Simulation summary

[DFT-r2SCAN] Hg4Se3S [Amm2, #38], at 2 GPa: lowest optical phonon frequency at Γ (imaginary shown as negative) = -25.56 cm⁻¹
[LAK] Cu2Hf2Si2AsP [P4mm, #99]: N(E) within ~0.2 eV of EF = 0.150 states/eV per atom
[DFT (LDA)] MoHfTiSi6 [P2, #3] (remark: doubtful: it includes the strain energy of another functional's geometry): formation energy = -0.59 eV atom⁻¹
[optB86b-vdW] Ni2Al [Cmc21]: N(E) within ~0.2 eV of EF = 0.743 states/eV per atom
[vdW-DF3-opt2] TiZrNi [I4mm]: N(E) within ~0.2 eV of EF = 1.115 states/eV per atom, mean Fermi speed = 2.446 10⁵ m/s
[HISS+SOC] CuAgMg [P4/nmm, #129]: computed band-gap energy = 0.00 eV
[DFT-PBEsol] Hf2CSb [P6_3/mmc, #194]: elastic constant C33 = 269.8 GPa, elastic constant C44 = 118.0 GPa, ν_VRH = 0.302, polycrystalline longitudinal sound velocity = 4.544 km s⁻¹, aggregate shear-wave velocity VS = 2.422 km s⁻¹, ΘD (elastic) = 313.8 K
[OFR2] Mg5ZnO6 [R32], -0.5% biaxial strain in the (0001) plane: energy relative to the unstrained structure = 0.514 meV per atom, mean biaxial stress (tension positive) = -1.370 GPa
[optB88-vdW] CoLaBaO4 [I4mm, #107] (remark: doubtful: it includes the strain energy of another functional's geometry): formation energy = -2.68 eV atom⁻¹
[GFN1-xTB (tight binding)] B4P3N [Imm2, #44] (remark: without LO-TO splitting): highest Γ-point phonon frequency = 1084 cm⁻¹
[DFT-r2SCAN] NaLi2PBr6 [R-3]: static dielectric constant ε0 = 19.5
[DFT (LDA)] W2SiGe [Cmmm, #65], on the lattice of Ti2SiGe: computed band-gap energy = 0.00 eV
[TASK] SnAg2MgSe4 [I-42m, #121]: CBM effective mass = 0.20 m₀
[OFR2] PtRh2YB [P4/mmm, #123]: formation energy = -0.84 eV atom⁻¹
[HSE06+D3(BJ)] P2Te5 [C2/m, #12]: formation energy = 0.13 eV atom⁻¹
[PBEsol on HSE06 bands + SOC] AuBa2As [R3m, #160]: orientation-averaged electron mobility at 300 K = 89.74 cm²/Vs, basal-plane electron mobility at 300 K = 91.67 cm²/Vs, mobility of electrons parallel to the c axis at T = 300 K = 85.87 cm²/Vs